{"formula": "ferroelectric orthorhombic hafnium oxide", "case": "pair made of a carbon dopant on an oxygen site and a fluorine dopant on an oxygen site, charge 0, spin 1/2, on the O site with 3 Hf at a mean 2.10 Å and the O site with 4 Hf at a mean 2.18 Å, about C1 symmetry, nucleus: O with 4 Hf at 2.12 to 2.25 Å, 2.56 Å from the atom with the most spin", "xc": "PBEsol on HSE06 geometries", "remark": "this charge is never the stable one; the electron may be partly the host's own", "¹⁷O A_iso [MHz]": -24.2, "¹⁷O anisotropic HFCC A_aniso (A∥ = A_iso + 2A_aniso) [MHz]": -10.0, "¹⁷O quadrupole coupling constant [MHz]": -1.12, "integrated spin magnetization in the atom's Voronoi volume [electrons]": 0.067}